Simulation summary

- BaCoWO6 (P312, no. 149), double counting: fixed, kelvin: 600: PBEsol+DMFT at 600 K with a fixed double counting, paramagnetic DMFT long-time local moment along one axis in the paramagnetic state, maximum over sites 1.0 Bohr magnetons, largest DMFT instantaneous on-site magnetic moment (z component) 1.55 Bohr magnetons
- BaLaAgCuO4 (P4mm, no. 99), double counting: following, kelvin: 600: PBEsol+DMFT at 600 K, paramagnetic DMFT long-time local moment along one axis in the paramagnetic state, maximum over sites 0.7 Bohr magnetons, largest DMFT instantaneous on-site magnetic moment (z component) 0.90 Bohr magnetons
- MnZnSn2As4 (I-4, no. 82), double counting: following, kelvin: 600: PBEsol+DMFT at 600 K, paramagnetic DMFT long-time local moment along one axis in the paramagnetic state, maximum over sites 4.7 Bohr magnetons, largest DMFT instantaneous on-site magnetic moment (z component) 4.70 Bohr magnetons
- barium cobalt orthosilicate (BaCoSiO4) (P63, no. 173), double counting: following, kelvin: 1200: PBEsol+DMFT at 1200 K, paramagnetic DMFT long-time local moment along one axis in the paramagnetic state, maximum over sites 2.9 Bohr magnetons, largest DMFT instantaneous on-site magnetic moment (z component) 2.89 Bohr magnetons
- CuZnO2 (P-4m2), double counting: following, kelvin: 600: PBEsol+DMFT at 600 K, paramagnetic DMFT long-time local moment along one axis in the paramagnetic state, maximum over sites 0.8 Bohr magnetons, largest DMFT instantaneous on-site magnetic moment (z component) 0.94 Bohr magnetons
- CsCoCl3 (P63/mmc), double counting: following, kelvin: 600: PBEsol+DMFT at 600 K, paramagnetic DMFT long-time local moment along one axis in the paramagnetic state, maximum over sites 2.9 Bohr magnetons, largest DMFT instantaneous on-site magnetic moment (z component) 2.89 Bohr magnetons